Relaxed structures from a DFT study of Si on C's site near the interface of Al2O3 on 4H-SiC(0001)

They can include metastable forms and reference structures, such as a clean host or a free molecule. Learned potentials proposed many of the starting structures, and made any amorphous part.

A periodic cell (Al50C74H4O81Si76, charge +4), relaxed in r2SCAN:
285
Lattice="11.0974 0 0 -0.4268 11.0892 0 0.2194 0.2714 24.2736" pbc="T T T"
C 8.194 0.807 0.1
C 10.304 3.074 0.181
C 7.333 3.754 0.192
C 4.315 4.402 0.211
C 6.59 6.662 0.207
C 0.37 8.283 0.176
C 5.644 9.687 0.174
C 0.041 0.109 0.261
C 5.195 1.527 0.318
C 2.208 2.412 0.343
C 8.644 8.94 0.252
C 2.541 10.666 0.292
C 1.215 5.184 0.38
C 9.494 5.991 0.417
Si 6.539 0.306 0.805
Si 0.457 1.861 0.84
Si 8.611 2.513 0.768
Si 6.901 8.422 0.805
Si 3.957 9.538 0.795
Si 5.661 3.244 0.86
Si 7.794 5.437 0.895
Si 5.005 6.029 0.858
Si 1.401 6.957 0.895
Si 0.857 9.949 0.891
Si 8.993 10.699 0.86
Si 3.486 1.2 0.994
Si 2.629 4.081 1.01
Si 9.861 7.728 0.98
Si 10.658 4.688 1.052
C 3.86 9.173 2.647
C 6.474 0.303 2.716
C 0.49 1.81 2.745
C 8.6 2.521 2.711
C 4.762 6.211 2.727
C 6.902 8.443 2.708
C 3.471 1.087 2.824
C 5.616 3.269 2.756
C 2.616 4.033 2.844
C 7.745 5.469 2.781
C 1.734 6.97 2.759
C 9.875 7.715 2.831
C 0.904 9.944 2.763
C 9.016 10.672 2.751
C 10.709 4.733 2.877
Si 5.189 7.952 3.326
Si 1.751 0.576 3.409
Si 9.87 1.306 3.383
Si 6.903 2.025 3.374
Si 3.921 2.804 3.446
Si 8.995 4.223 3.438
Si 6.052 4.976 3.416
Si 3.045 5.755 3.408
Si 8.156 7.203 3.407
Si 2.166 8.702 3.374
Si 10.29 9.449 3.415
Si 7.317 10.165 3.377
Si 4.341 10.927 3.373
Si 0.907 3.509 3.456
Si 0.029 6.468 3.464
C 5.167 7.956 5.237
C 1.755 0.563 5.291
C 9.87 1.306 5.283
C 6.882 2.031 5.274
C 3.904 2.786 5.317
C 0.911 3.512 5.327
C 9.004 4.244 5.317
C 6.025 4.997 5.295
C 3.042 5.749 5.292
C 0.052 6.473 5.328
C 8.154 7.212 5.292
C 2.187 8.69 5.267
C 10.296 9.442 5.296
C 7.309 10.164 5.269
C 4.32 10.897 5.261
Si 6.456 0.304 5.901
Si 3.465 1.051 5.913
Si 0.476 1.789 5.935
Si 8.579 2.523 5.931
Si 5.614 3.27 5.93
Si 2.617 4.018 5.938
Si 10.716 4.741 5.946
Si 7.731 5.49 5.932
Si 4.747 6.238 5.915
Si 1.761 6.971 5.934
Si 9.86 7.718 5.925
Si 6.872 8.447 5.905
Si 3.891 9.18 5.904
Si 0.906 9.925 5.918
Si 9.011 10.672 5.914
C 6.446 0.297 7.785
C 3.47 1.045 7.793
C 0.485 1.78 7.813
C 8.575 2.521 7.815
C 5.615 3.273 7.809
C 2.619 4.008 7.818
C 10.719 4.738 7.823
C 7.738 5.489 7.808
C 4.75 6.228 7.801
C 1.761 6.954 7.814
C 9.866 7.71 7.797
C 6.87 8.439 7.791
C 3.89 9.176 7.796
C 0.914 9.907 7.799
C 9.01 10.665 7.795
Si 8.137 0.796 8.443
Si 5.174 1.545 8.429
Si 2.193 2.282 8.448
Si 10.282 3.007 8.445
Si 4.326 4.503 8.449
Si 0.472 8.188 8.449
Si 8.572 8.943 8.437
Si 2.61 10.419 8.448
Si 10.724 11.141 8.437
Si 7.31 3.783 8.47
Si 1.327 5.231 8.464
Si 9.437 5.996 8.452
Si 6.451 6.719 8.456
Si 3.462 7.457 8.453
Si 5.589 9.669 8.453
C 8.121 0.782 10.333
C 5.18 1.549 10.293
C 2.206 2.276 10.349
C 10.277 2.982 10.319
C 4.329 4.487 10.339
C 9.454 6.003 10.315
C 6.461 6.708 10.332
C 3.458 7.441 10.344
C 0.485 8.164 10.332
C 8.573 8.941 10.308
C 5.585 9.655 10.349
C 2.616 10.42 10.344
C 10.736 11.118 10.313
C 7.321 3.8 10.378
C 1.327 5.202 10.362
Si 0.489 1.756 10.918
Si 8.566 2.499 10.921
Si 9.012 10.652 10.923
Si 6.417 0.284 10.993
Si 3.497 1.052 10.968
Si 5.627 3.257 10.951
Si 2.63 3.993 10.964
Si 10.694 4.715 10.96
Si 4.768 6.212 10.965
Si 1.756 6.912 10.973
Si 9.869 7.714 10.971
Si 6.885 8.419 11.007
Si 3.887 9.153 10.97
Si 0.919 9.873 10.961
Si 7.789 5.539 11.053
H 0.522 1.715 12.39
O 10.553 4.657 12.536
H 4.743 6.197 12.453
O 9.088 10.733 12.548
O 6.185 0.336 12.613
O 3.63 1.132 12.635
O 8.449 2.444 12.571
O 5.6 3.17 12.611
O 2.767 3.995 12.633
O 1.829 6.863 12.622
O 9.748 7.894 12.608
O 6.905 8.302 12.599
O 3.769 9.249 12.611
O 0.904 9.673 12.593
O 7.972 5.734 12.666
Al 4.255 10.82 13.497
Al 3.99 2.858 13.594
Al 8.105 7.431 13.567
Al 9.374 4.056 13.701
Al 2.008 8.452 13.681
Al 10.184 9.416 13.697
Al 9.587 1.018 13.787
Al 6.902 2.344 13.769
Al 2.559 5.389 13.951
O 10.353 2.591 14.167
O 10.519 11.098 14.416
O 7.97 1.012 14.604
O 5.136 1.901 14.647
O 7.739 3.752 14.59
O 8.701 8.91 14.605
O 2.723 10.13 14.607
O 3.929 4.354 14.73
O 2.877 7.054 14.719
O 0.468 8.693 14.742
O 2.086 1.685 14.875
Al 1.132 11.064 14.883
O 1.265 4.533 14.967
Al 0.738 2.784 15.087
O 9.757 5.207 15.063
O 5.147 10.453 15.147
O 7.632 6.815 15.238
Al 7.93 5.123 15.723
Al 6.692 11.161 15.771
Al 0.131 5.475 15.977
Al 3.823 9.581 16.065
Al 8.165 8.374 16.209
Al 4.744 1.318 16.268
Al 4.439 4.348 16.413
Al 2.846 7.129 16.479
Al 0.38 8.585 16.546
O 0.977 6.858 16.641
O 0.631 10.627 16.617
O 11.027 2.34 16.675
O 6.226 4.36 16.745
O 4.534 7.991 16.791
O 2.296 8.835 16.825
O 6.407 1.349 16.908
O 7.37 9.992 16.885
O 4.033 2.723 17.133
O 9.728 8.475 17.13
O 3.517 11.042 17.116
O 8.854 5.005 17.326
O 3.267 5.503 17.251
Al 0.281 0.867 17.571
O 0.328 4.689 17.637
Al 6.877 2.935 17.666
O 7.3 7.417 17.699
Al 10.045 3.528 17.75
Al 1.938 10.308 17.913
O 8.547 2.562 18.069
Al 5.649 7.796 18.138
Al 8.62 6.421 18.346
Al 1.877 5.157 18.368
O 1.877 0.96 18.459
Al 3.246 2.082 18.576
Al 7.118 10.331 18.648
O 9.677 11.19 18.552
O 0.57 9.1 18.698
Al 9.865 9.07 18.936
O 5.564 9.463 18.888
O 2.36 3.539 19.183
O 10.616 2.637 19.276
O 6.159 3.458 19.331
O 2.844 9.642 19.338
Al 9.185 1.44 19.409
O 9.809 7.213 19.378
O 4.561 1.176 19.522
O 5.276 6.521 19.509
O 7.348 0.813 19.567
O 1.806 6.452 19.64
O 8.152 9.291 19.567
Al 4.322 10.481 19.594
O 8.069 5.528 19.78
Al 6.412 5.12 19.921
Al 1.652 8.381 19.941
Al 0.989 2.903 20.137
Al 5.986 2.03 20.411
Al 9.406 6.338 20.894
Al 4.296 6.922 20.966
O 10.113 9.614 20.958
O 1.539 1.461 21.081
O 9.687 1.07 21.179
O 0.691 4.289 21.172
O 2.899 7.935 21.285
Al 1.541 5.918 21.426
Al 8.428 9.192 21.356
O 4.441 10.284 21.387
Al -0.224 11.24 21.429
O 1.229 9.634 21.509
O 4.507 2.608 21.61
O 0.013 7.036 21.638
O 3.46 5.495 21.687
O 8.18 7.413 21.659
O 7.279 2.348 21.765
O 6.392 5.12 21.785
O 7.201 10.366 21.933
O 9.264 4.778 22.01
O 5.513 7.833 21.966
Al 3.024 1.606 22.083
Al 2.891 9.618 22.065
Al 8.321 0.927 22.34
Al 7.684 3.969 22.48
Al 6.815 6.771 22.534
Al -0.102 8.693 22.468
Al 5.692 9.629 22.479
Al 4.08 4.093 22.614
Al 10.847 4.24 22.703
O 9.265 9.126 23.12
O 2.757 11.19 23.074
O -0.153 11.335 23.133
O 2.649 2.952 23.164
O 1.169 5.34 23.231
H 5.393 1.802 23.497
O 3.666 8.863 23.548
H 9.741 6.305 23.603
Si 3.564 7.347 24.122

A periodic cell (Al50C74H4O81Si76, charge +2, net moment 2 μB), relaxed in r2SCAN:
285
Lattice="11.0974 0 0 -0.4268 11.0892 0 0.2194 0.2714 24.2736" pbc="T T T"
C 8.166 0.771 0.114
C 5.587 9.616 0.123
C 2.525 10.499 0.141
C 10.293 3.029 0.224
C 7.302 3.707 0.214
C 4.28 4.351 0.173
C 6.524 6.617 0.187
C 0.358 8.199 0.187
C 8.646 8.892 0.242
C 0.027 0.066 0.281
C 5.164 1.472 0.294
C 2.186 2.319 0.342
C 1.248 5.148 0.367
C 9.456 5.936 0.422
Si 6.495 0.253 0.798
Si 8.587 2.478 0.801
Si 4.882 6.006 0.789
Si 6.875 8.372 0.779
Si 3.469 1.072 0.949
Si 0.439 1.807 0.882
Si 5.62 3.2 0.852
Si 7.743 5.394 0.903
Si 1.447 6.927 0.923
Si 3.933 9.4 0.896
Si 0.843 9.883 0.856
Si 8.977 10.655 0.856
Si 2.63 4.009 1.011
Si 9.841 7.663 0.994
Si 10.652 4.665 1.065
C 6.456 0.266 2.713
C 8.585 2.491 2.728
C 5.591 3.233 2.748
C 4.728 6.191 2.688
C 6.89 8.413 2.693
C 3.867 9.185 2.74
C 0.903 9.902 2.745
C 9.008 10.641 2.748
C 3.455 1.025 2.794
C 0.478 1.776 2.771
C 2.604 3.992 2.843
C 7.721 5.442 2.783
C 1.727 6.939 2.769
C 9.862 7.679 2.837
C 10.701 4.708 2.885
Si 5.179 7.925 3.343
Si 1.741 0.533 3.413
Si 9.857 1.274 3.401
Si 6.885 1.995 3.379
Si 3.902 2.756 3.437
Si 8.98 4.199 3.448
Si 6.019 4.953 3.403
Si 3.035 5.721 3.412
Si 8.139 7.176 3.413
Si 2.163 8.677 3.401
Si 10.284 9.418 3.415
Si 7.306 10.135 3.38
Si 4.335 10.901 3.416
Si 0.896 3.477 3.47
Si 0.022 6.442 3.482
C 1.752 0.532 5.297
C 9.863 1.278 5.294
C 6.874 2.004 5.277
C 3.893 2.751 5.311
C 0.904 3.486 5.335
C 8.997 4.221 5.323
C 6.011 4.972 5.288
C 3.037 5.721 5.296
C 0.047 6.448 5.34
C 8.147 7.189 5.297
C 5.165 7.927 5.25
C 2.181 8.665 5.287
C 10.293 9.417 5.297
C 7.302 10.138 5.274
C 4.318 10.884 5.292
Si 6.454 0.28 5.925
Si 3.46 1.025 5.934
Si 0.473 1.759 5.945
Si 8.574 2.496 5.941
Si 5.604 3.243 5.93
Si 2.613 3.988 5.944
Si 7.721 5.465 5.937
Si 4.743 6.211 5.928
Si 1.759 6.945 5.949
Si 9.856 7.693 5.938
Si 6.868 8.422 5.924
Si 3.89 9.156 5.924
Si 0.903 9.897 5.935
Si 9.006 10.643 5.927
Si 10.711 4.716 5.96
C 6.444 0.279 7.806
C 3.465 1.029 7.81
C 0.481 1.761 7.821
C 8.572 2.502 7.822
C 5.611 3.254 7.809
C 2.618 3.989 7.821
C 10.717 4.721 7.832
C 7.734 5.474 7.81
C 4.748 6.213 7.812
C 1.761 6.938 7.826
C 9.863 7.695 7.808
C 6.868 8.423 7.809
C 3.888 9.161 7.814
C 0.91 9.891 7.814
C 9.005 10.645 7.806
Si 5.177 1.525 8.438
Si 4.329 4.484 8.447
Si 10.724 11.119 8.444
Si 8.139 0.774 8.456
Si 2.193 2.262 8.455
Si 10.284 2.987 8.451
Si 7.314 3.764 8.465
Si 1.332 5.212 8.466
Si 9.439 5.975 8.455
Si 6.459 6.697 8.468
Si 3.466 7.439 8.465
Si 0.475 8.166 8.46
Si 8.575 8.921 8.451
Si 5.593 9.647 8.473
Si 2.611 10.4 8.462
C 5.18 1.541 10.309
C 10.275 2.977 10.329
C 4.332 4.48 10.338
C 9.46 5.994 10.321
C 8.575 8.931 10.328
C 10.731 11.108 10.323
C 8.118 0.771 10.352
C 2.202 2.271 10.36
C 7.327 3.79 10.373
C 1.334 5.198 10.364
C 6.469 6.695 10.353
C 3.459 7.436 10.363
C 0.488 8.156 10.352
C 5.582 9.641 10.38
C 2.613 10.416 10.367
Si 0.48 1.752 10.915
Si 8.556 2.497 10.913
Si 5.629 3.26 10.927
Si 10.697 4.721 10.95
Si 9.003 10.65 10.925
Si 6.402 0.279 11.003
Si 3.491 1.06 10.976
Si 2.628 3.994 10.953
Si 7.792 5.534 11.047
Si 4.766 6.209 10.959
Si 1.755 6.91 10.975
Si 9.864 7.715 10.973
Si 6.877 8.414 11.014
Si 3.874 9.157 10.984
Si 0.91 9.877 10.964
H 0.519 1.698 12.389
H 4.731 6.182 12.45
O 10.602 4.682 12.533
O 6.167 0.309 12.632
O 8.434 2.455 12.571
O 5.625 3.2 12.597
O 2.78 4.012 12.63
O 1.849 6.867 12.64
O 9.767 7.899 12.625
O 6.923 8.285 12.613
O 3.723 9.259 12.647
O 0.895 9.689 12.612
O 9.105 10.745 12.56
O 3.63 1.159 12.655
O 8.021 5.698 12.678
Al 4.232 10.851 13.512
Al 4.039 2.93 13.564
Al 8.137 7.437 13.571
Al 9.367 4.136 13.662
Al 2.05 8.496 13.68
Al 10.194 9.456 13.693
Al 9.585 1.062 13.77
Al 6.919 2.397 13.775
Al 2.561 5.445 13.919
O 10.343 2.643 14.126
O 10.49 11.133 14.46
O 7.974 1.052 14.609
O 5.157 1.985 14.649
O 7.756 3.793 14.608
O 8.738 8.917 14.624
O 3.953 4.434 14.704
O 2.87 7.11 14.746
O 2.749 10.169 14.684
O 0.521 8.805 14.796
O 2.042 1.672 14.934
O 1.282 4.569 14.95
Al 1.104 11.047 14.925
O 9.772 5.267 15.05
Al 0.721 2.814 15.053
O 5.116 10.582 15.245
O 7.633 6.851 15.254
Al 7.948 5.168 15.734
Al 6.721 11.233 15.811
Al 0.157 5.524 15.951
Al 4.766 1.327 16.244
Al 8.176 8.413 16.224
Al 3.828 9.632 16.16
Al 4.458 4.401 16.384
Al 2.87 7.174 16.506
O 10.942 2.383 16.617
Al 0.41 8.653 16.604
O 0.989 6.916 16.658
O 0.633 10.655 16.689
O 6.237 4.414 16.75
O 4.565 8.005 16.783
O 6.414 1.409 16.92
O 7.432 10.057 16.895
O 2.352 8.89 16.996
O 4.04 2.773 17.064
O 9.742 8.498 17.174
O 8.888 5.094 17.328
O 3.265 5.533 17.263
O 3.537 11.094 17.253
Al 0.238 0.949 17.537
O 0.35 4.689 17.578
Al 6.857 2.987 17.68
Al 10.027 3.582 17.713
O 7.317 7.497 17.73
O 8.532 2.625 18.05
Al 1.898 10.435 18.069
Al 5.629 7.805 18.19
O 1.814 1.164 18.397
Al 1.88 5.101 18.351
Al 8.677 6.525 18.355
Al 3.283 2.155 18.517
O 9.697 11.22 18.576
O 0.624 9.093 18.692
Al 7.147 10.333 18.669
O 5.546 9.545 18.797
Al 9.899 9.143 18.969
O 10.607 2.652 19.22
O 2.389 3.564 19.197
O 4.669 1.367 19.403
Al 9.15 1.491 19.381
O 6.223 3.518 19.357
O 9.868 7.283 19.439
O 5.374 6.491 19.507
Al 4.357 10.675 19.462
O 7.39 0.827 19.555
O 8.198 9.326 19.624
O 1.562 6.244 19.701
O 2.647 10.39 19.723
O 8.152 5.56 19.766
Al 1.551 8.042 19.791
Al 6.487 5.168 19.932
Al 1.012 2.8 20.058
O 3.332 8.112 20.062
Al 5.946 2.115 20.438
Al 9.42 6.276 20.915
O 1.483 1.374 21.048
Al 4.328 7.029 20.964
O 10.226 9.713 20.997
O 9.609 1.199 21.205
O 0.681 4.079 21.227
O 4.604 10.39 21.259
O 1.354 8.802 21.424
Al 8.514 9.192 21.407
Al 2.966 9.527 21.398
Al 11.128 0.302 21.489
Al 1.459 5.704 21.46
O 4.422 2.604 21.587
O 3.388 5.55 21.633
O 8.29 7.402 21.712
O 7.186 2.34 21.808
O 6.444 5.143 21.781
O 10.985 6.755 21.764
O 5.736 7.907 21.783
O 9.227 4.655 22.016
O 7.284 10.37 21.973
Al 2.98 1.484 22.063
Al 8.248 0.951 22.363
Al 5.728 9.638 22.383
Al 7.638 3.953 22.514
Al 6.865 6.791 22.509
Al -0.042 8.486 22.478
Al 3.952 4.091 22.576
O 3.494 8.173 22.571
Al 10.796 4.117 22.721
O 2.757 10.981 22.923
O 0.384 0.326 23.142
O 9.346 9.134 23.123
O 2.603 2.832 23.163
O 1.188 5.195 23.25
H 5.369 1.76 23.474
H 9.722 6.245 23.608
Si 3.59 7.741 24.11

A periodic cell (Al50C74H4O81Si76, charge -1, net moment 1 μB), relaxed in r2SCAN:
285
Lattice="11.0974 0 0 -0.4268 11.0892 0 0.2194 0.2714 24.2736" pbc="T T T"
C 8.182 0.837 0.136
C 10.312 3.121 0.233
C 7.317 3.771 0.239
C 4.288 4.466 0.183
C 6.504 6.697 0.184
C 0.33 8.252 0.232
C 5.615 9.723 0.169
C 0.004 0.178 0.276
C 5.179 1.568 0.337
C 8.635 8.967 0.258
C 2.575 10.609 0.295
C 2.217 2.41 0.357
C 1.234 5.236 0.389
C 9.446 6.018 0.439
Si 6.51 0.335 0.804
Si 8.611 2.548 0.8
Si 4.822 6.171 0.78
Si 6.875 8.452 0.774
Si 0.837 9.962 0.81
Si 0.456 1.898 0.88
Si 5.619 3.304 0.859
Si 7.731 5.481 0.887
Si 1.517 7.006 0.86
Si 3.959 9.395 0.881
Si 8.982 10.73 0.885
Si 3.488 1.17 1.005
Si 2.63 4.111 0.996
Si 9.845 7.743 1.004
Si 10.663 4.753 1.062
C 6.46 0.342 2.732
C 8.594 2.559 2.738
C 4.73 6.267 2.706
C 6.888 8.48 2.706
C 0.891 9.985 2.734
C 3.464 1.117 2.843
C 0.487 1.856 2.782
C 5.595 3.313 2.765
C 2.608 4.072 2.846
C 7.718 5.514 2.785
C 1.73 7.013 2.762
C 3.88 9.251 2.757
C 9.003 10.706 2.777
C 10.701 4.784 2.894
C 9.853 7.75 2.856
Si 5.172 7.995 3.348
Si 1.743 0.606 3.409
Si 9.863 1.344 3.399
Si 6.886 2.069 3.375
Si 3.903 2.842 3.447
Si 8.981 4.275 3.438
Si 6.013 5.036 3.396
Si 3.031 5.806 3.404
Si 8.137 7.245 3.412
Si 2.165 8.746 3.374
Si 10.287 9.486 3.413
Si 7.3 10.202 3.383
Si 4.335 10.963 3.41
Si 0.9 3.557 3.464
Si 0.035 6.52 3.462
C 1.75 0.595 5.302
C 9.863 1.341 5.3
C 6.874 2.07 5.282
C 3.893 2.823 5.326
C 0.903 3.551 5.34
C 8.994 4.286 5.324
C 6.011 5.038 5.293
C 3.033 5.787 5.301
C 0.046 6.513 5.337
C 8.143 7.249 5.304
C 5.165 7.99 5.262
C 2.176 8.732 5.282
C 10.292 9.478 5.303
C 7.299 10.199 5.284
C 4.317 10.948 5.298
Si 6.451 0.343 5.916
Si 3.459 1.088 5.925
Si 0.473 1.822 5.939
Si 8.572 2.561 5.932
Si 5.605 3.311 5.926
Si 2.611 4.056 5.942
Si 10.71 4.781 5.949
Si 7.718 5.526 5.932
Si 4.74 6.272 5.922
Si 1.754 7.01 5.938
Si 9.855 7.751 5.929
Si 6.865 8.48 5.92
Si 3.886 9.219 5.913
Si 0.901 9.958 5.927
Si 9.005 10.702 5.92
C 6.442 0.337 7.799
C 3.46 1.083 7.807
C 0.478 1.814 7.822
C 8.569 2.558 7.819
C 5.608 3.31 7.811
C 2.612 4.045 7.825
C 10.711 4.775 7.829
C 7.729 5.526 7.812
C 4.742 6.265 7.811
C 1.753 6.992 7.824
C 9.857 7.746 7.805
C 6.864 8.476 7.806
C 3.884 9.215 7.81
C 0.905 9.944 7.812
C 9.004 10.697 7.806
Si 8.139 0.827 8.442
Si 5.173 1.579 8.426
Si 2.189 2.314 8.448
Si 10.281 3.039 8.442
Si 4.324 4.537 8.445
Si 8.571 8.97 8.443
Si 10.721 11.169 8.442
Si 7.309 3.815 8.463
Si 1.323 5.264 8.463
Si 9.434 6.025 8.451
Si 6.451 6.75 8.457
Si 3.46 7.491 8.455
Si 0.467 8.219 8.453
Si 5.593 9.703 8.457
Si 2.605 10.45 8.452
C 8.12 0.815 10.334
C 5.173 1.585 10.295
C 10.27 3.019 10.319
C 4.325 4.525 10.338
C 9.449 6.034 10.321
C 6.455 6.741 10.338
C 0.473 8.2 10.344
C 8.567 8.969 10.319
C 10.727 11.148 10.328
C 2.197 2.312 10.355
C 7.318 3.829 10.375
C 1.321 5.238 10.367
C 3.45 7.481 10.35
C 5.586 9.695 10.358
C 2.606 10.455 10.355
Si 0.474 1.795 10.909
Si 8.555 2.534 10.905
Si 5.618 3.299 10.928
Si 2.621 4.035 10.949
Si 8.995 10.684 10.917
Si 6.406 0.332 10.978
Si 3.486 1.093 10.957
Si 10.679 4.758 10.954
Si 7.772 5.578 11.037
Si 4.756 6.258 10.952
Si 1.742 6.958 10.964
Si 9.849 7.754 10.97
Si 6.867 8.458 11.003
Si 3.882 9.202 10.957
Si 0.907 9.911 10.972
H 0.512 1.75 12.383
H 4.726 6.23 12.442
O 10.55 4.676 12.535
O 9.064 10.744 12.55
O 6.194 0.4 12.612
O 3.632 1.169 12.633
O 8.442 2.458 12.56
O 5.605 3.205 12.595
O 2.774 4.023 12.624
O 1.803 6.904 12.615
O 9.732 7.913 12.621
O 6.896 8.325 12.6
O 3.804 9.295 12.599
O 0.905 9.703 12.612
O 7.956 5.749 12.659
Al 4.258 10.849 13.483
Al 4.02 2.89 13.561
Al 8.069 7.427 13.576
Al 6.898 2.337 13.744
Al 9.365 4.071 13.689
Al 1.979 8.45 13.704
Al 10.128 9.408 13.734
Al 9.574 1.027 13.775
Al 2.554 5.379 13.958
O 10.341 2.595 14.145
O 10.469 11.088 14.437
O 7.968 1.02 14.599
O 5.137 1.935 14.637
O 7.735 3.752 14.571
O 8.656 8.884 14.638
O 2.722 10.098 14.605
O 3.935 4.35 14.721
O 2.848 7.033 14.711
O 0.455 8.729 14.777
O 2.035 1.629 14.871
O 1.258 4.507 14.94
Al 1.096 11 14.876
Al 0.718 2.757 15.081
O 9.751 5.201 15.066
O 5.143 10.515 15.133
O 7.6 6.783 15.238
Al 7.91 5.103 15.74
Al 6.709 11.165 15.778
Al 0.139 5.468 15.96
Al 3.856 9.567 16.053
Al 4.758 1.301 16.248
Al 8.101 8.335 16.265
Al 4.454 4.311 16.408
Al 2.917 7.122 16.486
O 10.986 2.319 16.645
O 1.003 6.846 16.605
O 4.618 7.983 16.593
Al 0.366 8.557 16.62
O 0.621 10.607 16.615
O 6.236 4.303 16.723
O 6.414 1.344 16.894
O 2.353 8.829 16.867
O 7.38 9.999 16.88
O 4.041 2.696 17.128
O 9.693 8.428 17.14
O 3.507 11.045 17.082
O 3.261 5.441 17.204
O 8.817 5 17.337
Al 0.27 0.868 17.553
O 0.327 4.638 17.564
Al 6.898 2.902 17.683
O 7.201 7.415 17.729
Al 10.038 3.515 17.76
Al 1.931 10.359 17.894
O 8.57 2.519 18.05
Al 5.414 7.721 18.227
Al 1.873 5.049 18.337
O 1.866 0.999 18.392
Al 8.522 6.403 18.398
O 9.702 11.161 18.516
Al 3.269 2.053 18.589
O 0.614 8.928 18.58
Al 7.095 10.287 18.651
O 5.517 9.517 18.829
O 3.726 7.606 19.035
Al 9.908 8.989 18.995
O 2.357 3.484 19.176
O 10.639 2.617 19.272
O 6.222 3.381 19.34
Al 9.217 1.377 19.405
O 9.739 7.186 19.404
Al 2.044 8.103 19.435
O 4.592 1.158 19.526
O 2.644 9.897 19.461
O 7.371 0.789 19.554
O 1.582 6.271 19.565
O 5.585 6.342 19.598
O 8.162 9.294 19.574
Al 4.264 10.448 19.621
O 8.203 5.364 19.825
Al 6.542 4.987 20.029
Al 1.002 2.861 20.187
Al 6.033 1.976 20.43
Al 4.198 6.935 20.663
Al 9.402 6.291 20.942
O 10.174 9.521 20.912
O 9.702 0.964 21.129
O 1.603 1.412 21.09
O 0.714 4.244 21.212
O 2.552 7.839 21.223
Al 1.545 5.998 21.4
Al 8.451 9.174 21.356
O 4.368 10.164 21.38
O 3.455 5.463 21.5
O 4.538 2.599 21.615
Al -0.155 11.163 21.556
O 10.992 6.93 21.726
O 8.136 7.392 21.669
O 7.329 2.308 21.79
O 6.452 5.04 21.856
O 5.413 7.826 21.879
O 7.196 10.341 21.948
O 1.094 9.865 22.041
Al 3.089 1.558 22.11
O 9.283 4.728 22.083
Al 2.789 9.465 22.091
Al 8.398 0.89 22.372
Al 6.708 6.767 22.489
Al -0.098 8.583 22.508
Al 5.657 9.601 22.466
Al 7.721 3.928 22.553
Al 4.04 4.149 22.558
Al 10.896 4.247 22.736
O 9.298 9.181 23.114
O 2.945 11.164 23.108
O 11.069 0.677 23.166
O 2.666 2.917 23.17
O 1.223 5.345 23.234
H 5.372 1.843 23.518
H 9.721 6.334 23.626
Si 3.555 7.866 23.951
